DFT results

Task: estimate the r2SCAN result for La3In2Ga (P-3m1, No. 164) (under biaxial strain of -0.8% in the (11-20) plane).
Answer: ε_⊥ (normal to the (11-20) plane) 0.513 %

Q: What does r2SCAN give for Zr3PdNiCuAl3 (P-6, No. 174) (under biaxial strain of +0.75% in the (11-20) plane)?
A: The ε_⊥ (normal to the (11-20) plane) is -0.713 %.

Q: What does r2SCAN give for Cu6Hf2TaAs6 (P-31m) (+3% biaxial strain in the (11-20) plane)?
A: The ε_⊥ (normal to the (11-20) plane) is -2.822 %.

Q: What does r2SCAN give for ordered Mg0.25Hg0.75S (R3m, No. 160) (under biaxial strain of +1.5% in the (11-20) plane)?
A: The ε_⊥ (normal to the (11-20) plane) is -1.537 %.

Q: What does r2SCAN give for Mo2AlN (P6_3/mmc, No. 194) (under biaxial strain of +2% in the (11-20) plane)?
A: The ε_⊥ (normal to the (11-20) plane) is -1.763 %.

Q: What does r2SCAN give for Hf4AlC3 (P6_3/mmc, No. 194) (under biaxial strain of +0.5% in the (11-20) plane)?
A: The ε_⊥ (normal to the (11-20) plane) is -0.216 %.

Q: What does HSE06 give for zinc telluride (P6_422, No. 181) (under biaxial strain of -2.4% in the (11-20) plane)?
A: The ε_⊥ (normal to the (11-20) plane) is 1.964 %.

Q: What does r2SCAN give for alpha-MoB2 (P6/mmm) (-3% biaxial strain in the (11-20) plane)?
A: The ε_⊥ (normal to the (11-20) plane) is 2.005 %.

Task: estimate the PBEsol result for hexagonal lanthanum(III) oxide (P-3m1, No. 164) (under biaxial strain of +2% in the (11-20) plane).
Answer: ε_⊥ (normal to the (11-20) plane) -1.935 %

Task: estimate the r2SCAN result for MgAu2Ga (P6_3/mmc, No. 194) (under biaxial strain of +0.5% in the (11-20) plane).
Answer: ε_⊥ (normal to the (11-20) plane) -0.503 %

Q: What does HSE06 give for hexagonal tungstic oxide (P6/mmm, No. 191) (under biaxial strain of +1% in the (11-20) plane)?
A: The ε_⊥ (normal to the (11-20) plane) is -0.318 %.

Task: estimate the r2SCAN result for Ru2B3 (P6_3/mmc, No. 194) (under biaxial strain of +2% in the (11-20) plane).
Answer: ε_⊥ (normal to the (11-20) plane) -1.301 %